DFT results

crystal	system	method	remark	result
a-Si₃N₄ with an areal density of 4.3 per nm² for NH₂ and 4.3 per nm² for NH	RuO4 adsorbed on a full inhibitor layer of hexafluoroacetylacetone (enol) (bound by Hhfac + NH2* → C5HO2F6* + NH3; 1.7 per nm²), 1.16 nm² supercell	transition-state theory on r²SCAN+rVV10	not checked against measurements; one patch of a glass that a learned potential made; the slab has a lower form; with estimated vibrations	molecular desorption activation energy from the local Arrhenius slope at 250 °C 0.37 eV; log10 of the prefactor of molecular desorption in s⁻¹ at 250 °C 15.4; log10 k_des (k_des in s⁻¹) for desorption of the intact molecule at 150 °C 10.9; log10 k_des (k_des in s⁻¹) for desorption of the intact molecule at 250 °C 11.8; log10 k_des (k_des in s⁻¹) for desorption of the intact molecule at 350 °C 12.4
Br loss from TiBr₄* to give TiBr₃* and Br* on the Si-terminated (111) facet of C54-type TiSi₂ already carrying 8.8 Si adatoms per nm²	surface cell area 1.36 nm²	RPBE//rev-vdW-DF2	the reactant is unbound in this method, so this means little	activation energy from the adsorbed reactant 0.43 eV